Calculated properties

r2SCAN gives δ-TaNO ((001)-plane biaxial strain: -0.75%) (remark: doubtful: two programs disagree under PBEsol) a birefringence (extraordinary less ordinary index) of -0.052.